Compound, Space group, Case, Functional, Remark, Result
alpha-quartz SiO2, P3221, "Ge on Si's site next to a vacancy of O, net spin 0 μB at charge 0 and 1 μB at charge -1", HISS, the same atoms are lower as another defect; this method missed its lab check, acceptor ionization energy (-/0) 7.83 eV; (-/0) acceptor level below the conduction band 1.14 eV
magnesium aluminum oxide spinel, Fd-3m, point defect Ni(Al), G0W0 from r²SCAN + r²SCAN relaxation energies, less sure for a partly filled d or f shell; the host's gap may be too narrow; not converged with the cell's size; not checked against measurements, (0/+) donor level above the valence band 2.92 eV
monoclinic GaAl7N8, Cm, "point defect Mg(Al), ordered alloy, Wyckoff position 2a, coordinated by 4 N at an average distance of 1.90 Å", DD-RSH-CAM, this method missed its lab check, (0/+) donor level above the valence band 0.46 eV; donor ionization energy (0/+) 5.53 eV
zinc-blende ZnSe, F-43m, "vacancy of Zn, net spin 0 μB at charge 0 and 1 μB at charge -1, in a metastable form at charge -1", HISS, this method missed its lab check, acceptor ionization energy (-/0) 0.81 eV; (-/0) acceptor level below the conduction band 2.05 eV